freestanding ZrO2 membrane with (110) faces and 8 cation layers, derived from the monoclinic P21/c polymorph, with 4 H2O taken up on each face per 39 Å² cell
functional: r2SCAN+rVV10
remark: the same calculation in HSE06 missed its lab check; some molecules are loosely bound and turn easily; sensitive to the arrangement of H; the k-mesh can miss a band edge
IP (bulk VBM, average of both sides): 6.80 eV

unsupported 8-cation-layer (101) slab cleaved from ferroelectric o-Hf0.5Zr0.5O2 (Pca21), polar axis c, Hf and Zr in alternate planes, in-plane lattice relaxed, with areas as cut, with 1 × (OH⁻ added on the positive face and H⁺ added on the negative face) per 37 Å² cell
functional: r2SCAN+rVV10
remark: the same calculation in HSE06 missed its lab check; sensitive to the arrangement of H; the k-mesh can miss a band edge
IP (bulk VBM, P⁺ surface): 6.21 eV
ionization energy (IE) from the bulk VBM at the face with negative polarization charge: 6.26 eV

freestanding HfO2 membrane with (110) faces and 5 cation layers, derived from the monoclinic P21/c polymorph, bare
functional: one-shot HSE06 on r2SCAN+rVV10 orbitals and geometries
remark: this method missed its lab check; the k-mesh can miss a band edge
bulk-referenced IP of the surface with the higher vacuum energy: 6.99 eV
ionization energy (IE) from the bulk VBM to the lower of the two faces' vacuum levels: 6.95 eV